First-principles data

Within r2SCAN+rVV10 with HSE06 band edges, TaN(10$\bar{1}$0) (P$\bar{6}$m2)/AlInN$_{2}$(010) (Pmc2$_{1}$) [wurtzite (10-10)] (remark: this method failed a lab check: a barrier's change between two metals on one substrate) is found to have an electron Schottky barrier of -0.0635 eV and a hole Schottky barrier of 2.58 eV. RuO$_{2}$(101) (P4$_{2}$/mnm)/Pr$_{2}$O$_{2}$Se(0001) (P$\bar{3}$m1) was studied in r2SCAN+rVV10 with HSE06 band edges (remark: this method failed a lab check: a barrier's change between two metals on one substrate; 4f levels left out), where its electron Schottky barrier equals 2.25 eV and its hole Schottky barrier equals 0.748 eV. Within r2SCAN+rVV10 with HSE06 band edges, Rh(111) (Fm$\bar{3}$m)/HfO$_{2}$(101) (P4$_{2}$/nmc) (remark: this method failed a lab check: a barrier's change between two metals on one substrate) is found to have an electron Schottky barrier of 2.96 eV and a hole Schottky barrier of 3.35 eV. Cmcm HfGe2(021) on Pnnm RuSb2(010) was studied in r2SCAN+rVV10 with HSE06 band edges (remark: this method failed a lab check: a barrier's change between two metals on one substrate), where its electron Schottky barrier equals -0.0478 eV and its hole Schottky barrier equals 0.569 eV. Within r2SCAN+rVV10 with HSE06 band edges, Sn(100) (I4$_{1}$/amd)/ZnSnAs$_{2}$(110) (I$\bar{4}$2d), lattice match 3 (remark: this method failed a lab check: a barrier's change between two metals on one substrate) is found to have an electron Schottky barrier of 0.254 eV and a hole Schottky barrier of 0.389 eV. Within r2SCAN+rVV10 with HSE06 band edges, CoSn(10$\bar{1}$0) (P6/mmm)/Ba$_{3}$V$_{2}$O$_{8}$(0001) (R$\bar{3}$m), lattice match 2 (remark: this method failed a lab check: a barrier's change between two metals on one substrate) is found to have an electron Schottky barrier of 1.70 eV and a hole Schottky barrier of 3.64 eV. Within r2SCAN+rVV10 with HSE06 band edges, C2/m NbAs2(20-1) on Fm-3m Xe(111), fit 3 (remark: this method failed a lab check: a barrier's change between two metals on one substrate) is found to have an electron Schottky barrier of 3.88 eV and a hole Schottky barrier of 3.09 eV. Within r2SCAN+rVV10 with HSE06 band edges, R32 Ni3S2(01-12) on Cmcm KCuO2(010), fit 3 (remark: this method failed a lab check: a barrier's change between two metals on one substrate) is found to have an electron Schottky barrier of 0.721 eV and a hole Schottky barrier of 2.22 eV. Within r2SCAN+rVV10 with HSE06 band edges, Pt$_{2}$Si(112) (I4/mmm)/ZnGeAs$_{2}$(110) (I$\bar{4}$2d) (remark: this method failed a lab check: a barrier's change between two metals on one substrate) is found to have an electron Schottky barrier of 0.501 eV and a hole Schottky barrier of 0.521 eV. Within r2SCAN+rVV10 with HSE06 band edges, YCu$_{5}$(0001) (P6/mmm)/AlInAs$_{2}$(001) (P$\bar{4}$m2) [zincblende (100)] (remark: this method failed a lab check: a barrier's change between two metals on one substrate) is found to have an electron Schottky barrier of 0.456 eV and a hole Schottky barrier of 0.942 eV. Within r2SCAN+rVV10 with HSE06 band edges, Fm-3m NiSi2(111) on Cmce Ta3I7(001) (remark: this method failed a lab check: a barrier's change between two metals on one substrate) is found to have an electron Schottky barrier of 0.341 eV and a hole Schottky barrier of 0.902 eV. Within r2SCAN+rVV10 with HSE06 band edges, monolayer WSe2 on Sb(0001) (remark: this method failed a lab check: a barrier's change between two contacts, against spectra) is found to have an electron Schottky barrier of 0.627 eV and a hole Schottky barrier of 1.12 eV. Within r2SCAN+rVV10 with HSE06 band edges, Cr(110) (Im$\bar{3}$m)/ZnSe(110) (F$\bar{4}$3m) (remark: this method failed a lab check: a barrier's change between two metals on one substrate) is found to have an electron Schottky barrier of -0.0162 eV and a hole Schottky barrier of 2.36 eV. When Cr on ZnSe is measured, the Schottky barrier for electrons is 1.26 eV (Cr/Au contact, vapour-phase-grown ZnSe). Within r2SCAN+rVV10 with HSE06 band edges, B$_{13}$C$_{2}$(0001) (R$\bar{3}$m)/InGaN$_{2}$(010) (Pmc2$_{1}$) [wurtzite (10-10)] (remark: this method failed a lab check: a barrier's change between two metals on one substrate) is found to have an electron Schottky barrier of -0.193 eV and a hole Schottky barrier of 1.79 eV. Pm-3m YMg(110) on Pnma YAlO3(001) was studied in r2SCAN+rVV10 with HSE06 band edges (remark: this method failed a lab check: a barrier's change between two metals on one substrate), where its electron Schottky barrier equals 2.69 eV and its hole Schottky barrier equals 4.67 eV. Fm-3m NdSb(100) on Fm-3m MgO(100) was studied in r2SCAN+rVV10 with HSE06 band edges (remark: this method failed a lab check: a barrier's change between two metals on one substrate; 4f levels left out), where its electron Schottky barrier equals 3.46 eV and its hole Schottky barrier equals 3.24 eV. Co$_{2}$FeAl(110) (Fm$\bar{3}$m)/Si$_{3}$N$_{4}$(10$\bar{1}$0) (P6$_{3}$/m) was studied in r2SCAN+rVV10 with HSE06 band edges (remark: this method failed a lab check: a barrier's change between two metals on one substrate), where its electron Schottky barrier equals 3.79 eV and its hole Schottky barrier equals 2.00 eV. Within r2SCAN with HSE06 band edges, the Ca/AlGaAs$_{2}$(001) metal-semiconductor junction (remark: this method failed a lab check: a barrier's change between two contacts on one III–V crystal; this method failed a lab check: a barrier's change between two nitrides or other such compounds on Si or Ge) is found to have an electron Schottky barrier of 0.155 eV and a hole Schottky barrier of 1.58 eV. Within r2SCAN with HSE06 band edges, the Ru$_{2}$Si/Ga$_{2}$AsP(001) metal-semiconductor junction (remark: this method failed a lab check: a barrier's change between two contacts on one III–V crystal; this method failed a lab check: a barrier's change between two nitrides or other such compounds on Si or Ge) is found to have an electron Schottky barrier of 1.16 eV and a hole Schottky barrier of 0.645 eV. Within r2SCAN+rVV10 with HSE06 band edges, Mn$_{2}$Au(001) (I4/mmm)/SiC(110) (F$\bar{4}$3m) (remark: this method failed a lab check: a barrier's change between two metals on one substrate) is found to have an electron Schottky barrier of 0.690 eV and a hole Schottky barrier of 1.53 eV. Within r2SCAN+rVV10 with HSE06 band edges, Ni$_{3}$Sn$_{4}$(001) (C2/m)/PbTiO$_{3}$(100) (Pm$\bar{3}$m) (remark: this method failed a lab check: a barrier's change between two metals on one substrate) is found to have an electron Schottky barrier of 0.258 eV and a hole Schottky barrier of 2.45 eV. RuAl(110) (Pm$\bar{3}$m)/KTbS$_{2}$(10$\bar{1}$4) (R$\bar{3}$m) was studied in r2SCAN+rVV10 with HSE06 band edges (remark: this method failed a lab check: a barrier's change between two metals on one substrate; 4f levels left out), where its electron Schottky barrier equals 1.03 eV and its hole Schottky barrier equals 2.11 eV. TiN(100) (Fm$\bar{3}$m)/BaTiO$_{3}$(100) (P4mm) was studied in r2SCAN+rVV10 with HSE06 band edges (remark: this method failed a lab check: a barrier's change between two metals on one substrate), where its electron Schottky barrier equals 0.0505 eV and its hole Schottky barrier equals 3.23 eV. the Ba/GaAs(110) metal-semiconductor junction was studied in r2SCAN with HSE06 band edges (remark: this method failed a lab check: a barrier's change between two contacts on one III–V crystal; this method failed a lab check: a barrier's change between two nitrides or other such compounds on Si or Ge), where its electron Schottky barrier equals 0.644 eV and its hole Schottky barrier equals 0.582 eV. When Ba on GaAs is measured, the Schottky barrier for electrons is 0.94 eV (single crystal, (110) face, n-type, clean surface, C/V). Within r2SCAN+rVV10 with HSE06 band edges, Al(100) (Fm$\bar{3}$m)/OsP$_{2}$(101) (Pnnm) (remark: this method failed a lab check: a barrier's change between two metals on one substrate) is found to have an electron Schottky barrier of 0.449 eV and a hole Schottky barrier of 0.928 eV. Within r2SCAN+rVV10 with HSE06 band edges, Fm-3m TiN(100) on P63mc InN(11-20) (remark: this method failed a lab check: a barrier's change between two metals on one substrate) is found to have an electron Schottky barrier of -0.809 eV and a hole Schottky barrier of 1.49 eV. Within r2SCAN+rVV10 with HSE06 band edges, Co$_{2}$AlSi$_{2}$(01$\bar{1}$1) (P$\bar{3}$m1)/Ga$_{2}$O$_{3}$(100) (C2/m) (remark: this method failed a lab check: a barrier's change between two metals on one substrate) is found to have an electron Schottky barrier of 0.0615 eV and a hole Schottky barrier of 4.11 eV. Within r2SCAN+rVV10 with HSE06 band edges, Mg(10$\bar{1}$0) (P6$_{3}$/mmc)/Ba$_{4}$Ta$_{2}$O$_{9}$(0001) (P6$_{3}$/m) (remark: this method failed a lab check: a barrier's change between two metals on one substrate) is found to have an electron Schottky barrier of 4.42 eV and a hole Schottky barrier of 1.18 eV. Fd-3m NdMg2(100) on Pnnm OsP2(101) was studied in r2SCAN+rVV10 with HSE06 band edges (remark: this method failed a lab check: a barrier's change between two metals on one substrate; 4f levels left out), where its electron Schottky barrier equals 0.814 eV and its hole Schottky barrier equals 0.562 eV. Within r2SCAN+rVV10 with HSE06 band edges, Sc$_{3}$InN(100) (Pm$\bar{3}$m)/As$_{2}$Se$_{3}$(010) (P2$_{1}$/c), lattice match 2 (remark: this method failed a lab check: a barrier's change between two metals on one substrate) is found to have an electron Schottky barrier of 0.965 eV and a hole Schottky barrier of 1.00 eV. Al(111) (Fm$\bar{3}$m)/Na$_{2}$Se(111) (Fm$\bar{3}$m) was studied in r2SCAN+rVV10 with HSE06 band edges (remark: this method failed a lab check: a barrier's change between two metals on one substrate), where its electron Schottky barrier equals 0.935 eV and its hole Schottky barrier equals 2.01 eV. the Al(111)/Al$_{2}$O$_{3}$(11$\bar{2}$0) (corundum type) interface was studied in r2SCAN+rVV10 with HSE06 band edges, where its electron Schottky barrier equals 2.72 eV. As measured, Al on Al2O3 has a Schottky barrier for electrons of 1.92 eV (film, higher-barrier interface of thin Al-Al2O3-Al sandwich, corrected for Schottky lowering, internal photoemission).